DFT results

## Sc6Mn3AlGa2C3 (C2/m)
MS-PBEl results
remark: doubtful: it includes the strain energy of another functional's geometry
energy of mixing ΔE_mix (reference states: Sc2MnGaC and Sc2MnAlC, both in space group P4/mmm): 0.247 meV/atom